- ScTa$_{3}$N$_{4}$ (Pm$\bar{3}$m): DFT-r2SCAN theoretical E$_{g}$ 0.00 eV
- BaIn$_{2}$Te$_{4}$ (Cccm): the study of doping limits (r2SCAN+rVV10, against HSE06's band edges) n-type doping limit below the conduction band minimum -0.40 eV, p-type pinning level E$_{pin}$ − E$_{VBM}$ 0.32 eV, lower of the n-type and p-type doping limits -0.40 eV
- thortveitite-type Zn$_{2}$V$_{2}$O$_{7}$: DFT-HSE06 theoretical minimum vertical gap between the valence and conduction bands 4.26 eV, D$_{calc}$ 4.13 g/cm^3, energy relative to competing phases 34 meV per atom
- NdAg6Zn6 (Immm): DFT-r2SCAN atomic volume 16.9 Å³/atom
- TiTa$_{4}$S$_{10}$ (P$\bar{1}$): DFT-r2SCAN atomic volume 20.5 Å³/atom
- ThCoGa (P-62m), (21-30) surface, no spin: DFT-r2SCAN surface energy γ 1.50 J m⁻²
- ordered Mg$_{0.25}$Hg$_{0.75}$S (P$\bar{4}$3m): DFT-r2SCAN D$_{calc}$ 6.24 g/cm^3, energy relative to competing phases 39 meV per atom, cohesion energy 2.41 eV per atom
- Zn$_{8}$PbGe$_{3}$Si$_{4}$P$_{16}$ (I$\bar{4}$): r2SCANh magnetic moment per atom 0.00 μ_B/atom
- (20$\bar{2}$1)-oriented Hf$_{2}$NbMn$_{8}$Al surface (P3m1): DFT-r2SCAN surface energy γ 2.10 J m⁻²
- Cd$_{3}$BeSe$_{4}$ (I$\bar{4}$2m): the study of doping limits (r2SCAN, against HSE06's band edges) n-type doping limit below the conduction band minimum -0.49 eV, p-type pinning level E$_{pin}$ − E$_{VBM}$ -0.22 eV
- Sc$_{3}$AgS (Pnma), neutral Ag vacancy (VAg), silver chemical potential at its upper limit: DFT-r2SCAN defect formation enthalpy ΔH$_{f}$ 1.32 eV
- Mn$_{6}$RhPt (P4/mmm): DFT-r2SCAN elongation of the equilibrium crystal habit 1, flatness of the Wulff polyhedron 1.05, area-weighted mean surface energy from the Wulff construction 1.758 J m⁻², energy of formation of a 5 nm nanocrystal -0.190 eV per atom, sphericity (Wulff construction) 0.93
- Ca$_{3}$Zr$_{2}$O$_{7}$ (Cmc2$_{1}$): DFT-HSE06 theoretical E$_{g}$ 5.65 eV
- (011)-oriented La$_{5}$Sb$_{4}$Br surface (Immm): r2SCAN+rVV10 E$_{vac}$ − E$_{F}$ 2.92 eV
- DySe$_{2}$ (P4/nmm): r2SCAN+rVV10 elongation of the equilibrium crystal habit 1.08, flatness of the Wulff polyhedron 1, area-weighted mean surface energy from the Wulff construction 0.66 J m⁻², energy of formation of a 5 nm nanocrystal -1.716 eV per atom
- AgHg$_{2}$BSe$_{4}$ (I$\bar{4}$), neutral Hg vacancy (VHg), mercury chemical potential at its upper limit: r2SCAN+rVV10 defect formation enthalpy ΔH$_{f}$ 0.92 eV
- ilmenite-type ZnSnO3 (R-3): DFT-r2SCAN area-weighted mean surface energy from the Wulff construction 0.97 J m⁻², area fraction of the dominant facet family in the Wulff shape 33 %, flatness of the Wulff polyhedron 2.46, elongation of the equilibrium crystal habit 1, sphericity (Wulff construction) 0.828, energy of formation of a 5 nm nanocrystal -1.620 eV per atom
- Ca$_{3}$Al$_{2}$O$_{6}$ (R$\bar{3}$m): DFT-HSE06 theoretical E$_{g}$ 4.70 eV
- Ti$_{3}$Sb$_{4}$O$_{12}$ (Ccc2): DFT-HSE06 theoretical minimum vertical gap between the valence and conduction bands 3.64 eV, theoretical energy gap including spin-orbit interaction 3.62 eV, D$_{calc}$ 5.25 g/cm^3, energy relative to competing phases 84 meV per atom
- Ca$_{47}$FeSn$_{16}$O$_{16}$ (Cm): DFT-r2SCAN D$_{calc}$ 3.82 g/cm^3, energy relative to competing phases 31 meV per atom, cohesion energy 4.26 eV per atom, Fermi-level density of states 0.01 per eV per atom
- (0001)-oriented Ca$_{2}$Ni$_{6}$P$_{3}$ surface (P$\bar{6}$2m): DFT-r2SCAN r2SCAN molecular adsorption energy of CH$_{4}$ -0.16 eV
- (110)-oriented MgHfCo$_{4}$ surface (F$\bar{4}$3m): DFT-r2SCAN E$_{vac}$ − E$_{F}$ 4.11 eV
- KAg2In3 (Cmcm): DFT-r2SCAN bulk modulus B 41 GPa
- γ-Nb$_{5}$Si$_{3}$, interstitial N (N$_{i}$): DFT-PBEsol binding energy of a single interstitial N atom 4.09 eV, volume change on inserting one N atom -0.5 Å3, net cell magnetic moment change ΔM for one added N atom 0.00 μB